At the r²SCAN level, RuAl (CsCl prototype), Σ5 (310)[001] symmetric tilt GB, Si on Al site (solute at the Al site with the most free volume, 1 atom per 0.84 nm²) (remark: not checked against measurements) shows a segregation energy from a substitutional site in bulk RuAl (negative if bound) of 0.63 eV.

According to r²SCAN, Co substituting for Ru at the metastable form of the coincidence interface of RuAl(110) with O-terminated α-quartz SiO2(0001) (most compressed Ru site, solute density 1/1.26 nm⁻², coincidence cell 10:6, twist 0°, ε(SiO₂) = 1.1%, -1%) (remark: not checked against measurements; an idealized interface, with no sites tried inside the SiO2; the partner has distorted; the clean interface may be only metastable; the host has moments that may be an artifact; the interface was relaxed in a higher electronic state) has a segregation energy from a substitutional site in bulk RuAl (negative if bound) of 0.11 eV.